HfReBeB (space group #38) was studied in r2SCAN, where its magnetic moment equals 0.00 μB/atom.
Mg2SnCl6 (space group P-31m) was studied in r2SCAN+rVV10, where its magnetic moment equals 0.00 μB/atom.
Within r2SCAN+rVV10, CsRbSe (space group #129) is found to have a magnetic moment of 0.00 μB/atom.
Eu2SnCl6 (space group #139) was studied in r2SCAN+rVV10 (remark: the magnetic order is undecided), where its magnetic moment equals 1.55 μB/atom.
Within r2SCAN, Cs2CaHfO4 (space group P21/m) is found to have a magnetic moment of 0.00 μB/atom.
HgNb3S6 (space group #187) was studied in r2SCAN, where its magnetic moment equals 0.00 μB/atom.
Within PBEsol, TiGeO4 (space group #18) is found to have a magnetic moment of 0.00 μB/atom.
Within r2SCAN+D4, RhGa3 (space group #136) is found to have a magnetic moment of 0.00 μB/atom.
Within r2SCAN, Fr2PoO3 (space group #62) is found to have a magnetic moment of 0.00 μB/atom.
InBr (space group #63) was studied in optB86b-vdW, where its magnetic moment equals 0.00 μB/atom.
Sc2GaC (space group P63/mmc) was studied in r2SCAN+rVV10, where its magnetic moment equals 0.00 μB/atom.
Within r2SCAN+rVV10, SnAsI (space group #156) is found to have a magnetic moment of 0.00 μB/atom.
Within HSE06, PbHf2O5 (space group #38) is found to have a magnetic moment of 0.00 μB/atom.
Within r2SCAN, TcMn2B4 (space group Immm) is found to have a magnetic moment of 0.00 μB/atom.
Ca3In2N4 (space group Pnnm) was studied in HSE06, where its magnetic moment equals 0.00 μB/atom.
ZnIn2Se4 (space group #38) was studied in r2SCAN, where its magnetic moment equals 0.00 μB/atom.
YP5O14 (space group C2/c) was studied in r2SCAN, where its magnetic moment equals 0.00 μB/atom.
ZrMoTc2 (space group #225) was studied in r2SCAN, where its magnetic moment equals 0.00 μB/atom.
Within r2SCAN+rVV10, Tl2MgHfS4 (space group #121) is found to have a magnetic moment of 0.00 μB/atom.
Within r2SCAN, diamond (C) is found to have a magnetic moment of 0.00 μB/atom.
Within r2SCAN, KP2N3F2 (space group P-31m) is found to have a magnetic moment of 0.00 μB/atom.
AgGa(SeO3)2 (space group #164) was studied in r2SCAN, where its magnetic moment equals 0.00 μB/atom.
Within r2SCAN, TlPb2Ta3O10 (space group #123) is found to have a magnetic moment of 0.00 μB/atom.
Ca4GeS5 (space group #79) was studied in r2SCAN, where its magnetic moment equals 0.00 μB/atom.
RbAg(IO3)4 (space group #5) was studied in r2SCAN, where its magnetic moment equals 0.00 μB/atom.
Within PBEsol, Cu3Tl2In2Ga8 (space group I4/mmm) is found to have a magnetic moment of 0.00 μB/atom.
MgGeTeO6 (space group #149) was studied in r2SCAN, where its magnetic moment equals 0.00 μB/atom.
BaInGaP2 (space group P-6m2) was studied in r2SCAN, where its magnetic moment equals 0.00 μB/atom.
Be4PdO5 (space group P42/mmc) was studied in r2SCAN, where its magnetic moment equals 0.00 μB/atom.
Within PBE, Ti2TaRu (space group #225) is found to have a magnetic moment of 0.00 μB/atom.
Within r2SCAN, PbSeO4 (space group #88) is found to have a magnetic moment of 0.00 μB/atom.
alpha-UO3 (space group #164) was studied in r2SCAN+rVV10, where its magnetic moment equals 0.00 μB/atom.